First-principles data

Compound	Symmetry	System	Functional	Remark	Result
gas-phase dissociative electron attachment e⁻ + AsH(NEtMe)2 → AsH(NEtMe) + NEtMe⁻	-	-	ωB97M-V//ωB97X-D3(BJ)	not checked against measurements	thermochemical reaction threshold ΔE(0 K) 1.69 eV
2H-MoS2 (P63/mmc) substitutionally doped with antimony to 3.7×10²⁰ cm⁻³ (1% of the sulfur sites)	-	non-SOC calculation, bulk layered phase, ordered array of charge-neutral dopants, undoped lattice constants from r2SCAN+rVV10	TASK on r2SCAN+rVV10 geometries	the same calculation in HSE06 missed its lab check	optical mass m_opt of the pristine host in the rigid-band approximation (RBA) at equivalent hole doping 0.752 m_e; unscreened plasma frequency ħω_p (rigid-band model of the undoped host, same hole density) 0.823 eV
monoclinic Ga2O3	-	Mn_Ga defect, Ga_oct site, q = 0, total spin moment 4 μB per defect	hybrid DFT (HSE06)	-	minimum principal value of the onsite force-constant tensor Φii of the manganese atom 14.0 eV/Å²; middle eigenvalue of the on-site force-constant matrix of Mn 23.3 eV/Å²; on-site spring constant k_max of manganese in the direction of greatest stiffness 23.9 eV/Å²
monoclinic HfO2	P21/c	Y on Hf's site next to a vacancy of O, on the O site with 3 Hf neighbours at a mean 2.08 Å, net spin 0 μB at charge +1 and 1 μB at charge 0, in a metastable form at charge 0	DFT (r2SCAN)	such energies were too low in their lab check	vertical emission energy for recombination of a conduction band electron with the defect in charge state +1 0.25 eV; vertical optical transition energy for electron ionization at q = 0 2.70 eV
low-k organosilicate glass (SiCOH) with a 1:3 CH3:Si ratio (Si30C10O55H30 supercell)	-	reaction Si-CH3 + HBr → Si-Br + CH4 of one molecule with one Si-CH3 bond, unreacted molecule beside one 1.84 Å bond chosen for a low-energy saddle point, where the attacked Si has 3 O and 1 C neighbours and the leaving C has 3 H and 1 Si, its other bonds lying at 111°, 111° and 111° to this one	r2SCAN+rVV10	the glass is a bond-switching model	Bader effective charge of the Si being attacked 3.16 e; net Bader charge on the departing C -0.79 e; Bader charge of the bromine from the molecule -0.26 e; Bader charge q(H) of the transferred atom 0.25 e
diamond cubic Si	Fd-3m	interstitial Ca, charge 0, spin 1, about C3v symmetry, nucleus: Si with 4 Si at 2.31 to 2.49 Å and 1 Ca at 2.56 Å, 2.56 Å from the atom with the most spin, mean of 3 alike	r2SCAN on HSE06 geometries	probably depends on the cell's size; the isotropic part lacks core polarization	²⁹Si isotropic hf coupling (Axx + Ayy + Azz)/3 -41.0 MHz; axial component b of the ²⁹Si hyperfine tensor (A∥ = a + 2b) -1.19 MHz
Si2N2O-on-silicon system with (001) substrate orientation	-	Si atom (bonded to 4 N at 1.69 to 1.89 Å; 2.8 Å from the defect's centre; 0.9 Å into the amorphous Si2N2O from the interface) at an N vacancy (charge +1; 3.2 Å into the amorphous Si2N2O from the interface) in a stack	r2SCAN ΔSCF on HSE06 geometries	atoms' shifts narrowly missed their lab check; one small model of the interface; the frozen core made Si's shifts 12% too large in test molecules	Si 2p core-level shift relative to the same atom in the defect-free structure 0.63 eV
Ge	-	Mn_Ge defect, charge state 0, 3 unpaired spins	r2SCAN + T-matrix and Boltzmann transport	this method missed its lab check; leaves out scattering by the defect's spin or reorientation	κL at 300 K with 1 × 10¹⁷ defects/cm³ 60.2 W/mK; 300 K lattice thermal conductivity at a defect density of 1E18 cm-3 58.7 W/mK; 300 K lattice thermal conductivity at a defect density of 1E19 cm-3 50.1 W/mK; κ_latt(300 K) at a defect concentration of 1×10²⁰ cm⁻³ 29.4 W/mK; kL (300 K, defect conc. 1e21 cm⁻³) 10.9 W/mK
cassiterite (SnO2)	-	Al_Sn-In_Sn pair, charge -1, spin 1/2, about Cs symmetry, nucleus: In with 6 O at 2.11 to 2.31 Å, part of the defect, 2.31 Å from the atom with the most spin	hybrid DFT (HSE06)	the isotropic part lacks core polarization	A_iso(¹¹⁵In) -50.4 MHz; axial hyperfine parameter b for indium-115 (with A∥ = a + 2b) -2.06 MHz
Si2CN4	Aea2	Ru on Si's site	DFT (r2SCAN)	the spin is unsure	unpaired-electron count n_unp at a net charge of +1 1; unpaired-electron count n_unp at a net charge of 0 0.0; unpaired-electron count n_unp at a net charge of -1 1; local magnetic moment on the Ru atom in charge state +1, within its PAW sphere 0.53 μ_B; local magnetic moment on the Ru atom in charge state -1, within its PAW sphere 0.74 μ_B
the reaction HCOOH* → HCO* + OH* on Rh(211) precovered with 1.7 acac per nm²	-	1.78 nm² cell, acac: acetylacetonate	RPBE//rev-vdW-DF2	any barrier to entering the layer is left out	apparent activation energy relative to the gas-phase reactant 0.48 eV
amorphous Si2N2O with 1.7 NH2, 3.4 OH and 3.4 NH per nm²	-	etch step (*N)(*O)2Si(OH) + H2O(g) → (*N)(*O)Si(OH)2 + *OH (H2O breaking the Si-O back bond, with a neighbouring group of the surface as the proton's relay), at the Si that starts bonded to O at 1.62, O at 1.63, O at 1.63 and N at 1.71 Å, whose 1.63 Å bond breaks, 1.18 nm² cell	RPBE//r2SCAN+rVV10	not checked against measurements; one patch of a glass that a learned potential made; one site of one small amorphous model; the surface is metastable, as it has a lower form	pre-reaction adsorption energy (negative = favorable) -0.56 eV; ΔE_rxn (separated reactants → product, best site found) 0.24 eV
reaction MoH2Cp2(g) + 2/3 CH3OH(g) → Mo(s) + 10/3 CH3CCH(g) + 2/3 HCHO(g)	-	-	ωB97M(2) with measured sublimation enthalpies	the same calculation in ωB97M-V missed its lab check	enthalpy of reaction at 298 K 4.59 eV
hydroxylated anatase TiO2(001), with 4.7 terminal OH per nm²	-	C atom (bonded to H, C and N; 2.3 Å above the adsorbate-free surface's top heavy atom) of intact adsorbed imidazole, coverage 0.78 per nm²	r2SCAN ΔSCF on r2SCAN+rVV10 geometries	the real surface's full reconstruction is left out	BE(C 1s) relative to E_vac of the surface prior to adsorption (single-line experimental calibration) 291.54 eV
ZnTe	F-43m	Si on Zn's site, neutral, Si relaxed off the site, like an interstitial beside a vacancy, 1e20 defects/cm³	PBEsol (partly with r2SCAN force constants) + T-matrix and Boltzmann transport	the same calculation in r2SCAN missed its lab check	200 K lattice thermal conductivity 13.5 W/mK; 400 K lattice thermal conductivity 8.21 W/mK; 600 K lattice thermal conductivity 5.74 W/mK
H-terminated 4H-SiC(000-1), one H per top C atom	-	etch step (*Si)3CH + OH(g) → (*Si)3C• + H2O(g) (OH• taking H), 0.98 nm² supercell	rev-vdW-DF2//r2SCAN+rVV10	not checked against measurements; on the hexagonally stacked one of this polytype's two terraces	net reaction energy including product desorption, relative to the separated reactants -1.01 eV; energy change from the separated reactants to the products as adsorbed, desorption not included -1.33 eV; ΔE_des of the gaseous product 0.32 eV
baddeleyite (ZrO2)	-	Ge_Zr-Si_Zr pair, most favourable atomic arrangement for each defect charge	DFT (r2SCAN)	its two charges lie on unlike sites or axes; not checked against measurements	(0/2-) CTL above the VBM 3.02 eV; pressure coefficient of the energy separation from the VBM up to the (0/-2) level 59 meV/GPa; pressure coefficient of the depth of the (0/-2) charge transition level below the conduction band edge -58 meV/GPa
gaseous V(NtBu)Cl3	-	name: (tert-butylimido)trichlorovanadium	ωB97M-V without VV10//ωB97X-D3(BJ)	not checked against measurements	electronic contribution to the mean static polarizability 20.7 Å^3
slab of hexagonal wurtzite Al0.86Sc0.14N(0001) in contact on both sides with the (0001) surface of short-circuited titanium electrodes	-	thickness: 8 cation planes, alloy ordering: zigzag chains of the minority cation, electrodes: hcp Ti strained to the film, domain state: single	HSE06 band edges on the r2SCAN+rVV10 line-up	this method missed its lab check; an interface reacted	Φn (P pointing away from the interface) 1.12 eV; n-type Schottky barrier with polarisation pointing towards the interface 2.25 eV; φBp at the interface where P points from the electrode into the film 3.72 eV; hole SBH at the interface on the head side of the polarization vector 2.59 eV
amorphous In-Ga-Zn-O (In:Ga:Zn = 2:3:1)	-	Ga atom (bonded to 4 O; 3.80 Å from the defect) at an O vacancy with one H 2.0 Å away (charge -1; as H on metal; the missing O was bonded to 1 In and 2 Ga; the metals nearest to the vacant site are In at 1.5 Å, Ga at 2.0 Å, Ga at 2.6 Å, Zn at 3.3 Å and Ga at 3.4 Å)	DFT (r2SCAN)	not checked against measurements; a learned potential made the glass; it may ionize in a larger cell; metals trap two of the electrons, and in HSE06 such forms are almost never as stable as charge +1; without the cell's charged background, about 0.2 eV higher per unit of positive charge; with the core hole its sign may differ	initial-state gallium 1s core-electron binding energy minus its mean value in the film without defects 0.23 eV; Ga 1s binding energy shift in the initial-state approximation, relative to the same atom without the defect 0.04 eV
hydroxylated α-quartz SiO2(0001) with 9.7 geminal Si–OH per nm²	-	band of the O-H stretch of hydrogen-bonded OH bonded to Si (the lower in wavenumber of 2 such; 4 modes per cell) at the reacting site before the step O-H* + HfCl4 → O-HfCl3* + HCl, 1.4 nm² surface cell	r2SCAN+rVV10	-	mean internuclear distance r of the bonds taking part in the stretch 0.979 Å; axial component of the bond's Cartesian interatomic force constant 41.3 eV/Å²; hydrogen-to-oxygen distance in the hydrogen bond 1.80 Å
cubic ZrC	No. 225	solute Mg atoms, chemical potentials bounded by the elemental phases or spontaneous vacancy formation, competing compounds not considered	optB86b-vdW on r2SCAN geometries	the same calculation in r2SCAN missed its lab check; this route is in doubt	Q (V_Zr mechanism, equilibrium, Zr-rich, from the most stable site) 11.29 eV; equilibrium activation energy for diffusion by the Zr vacancy mechanism, relative to its most stable site (C-rich limit) 10.11 eV
bare (0001) β-Si3N4	-	N atom (in C5H16NSi2; bonded to H and 2 Si, and to Si of the surface; donating an H bond to N) of reacted SiMe3(NHSiMe3) (split into C5H16NSi2 (on N and Si) and CH3 (on Si)), coverage = 0.67/nm2	r2SCAN on r2SCAN+rVV10 geometries	the surface is metastable, as it has a lower form; other products may be lower	Bader charge on N in the ground state -2.11 e; Bader charge on core-ionised N, counting the hole's positive charge -1.67 e; adsorbate's uptake of Bader electrons in response to core ionisation (overstates the charge transfer) 0.23
elementary step SiH3CH3* → SiH2CH3* + H* on CoSi(100) (Co/Si termination) precovered with 1.9 cyclopentadienyl (Cp) per nm²	-	supercell area of 1.56 nm²	r2SCAN+rVV10//rev-vdW-DF2	the same calculation in rev-vdW-DF2 missed its lab check on clean surfaces' barriers; the slab's lower magnetic state isn't used; the clean surface's cell may differ in width	ΔEa,app (covered − clean), with gas-phase reference states -0.03 eV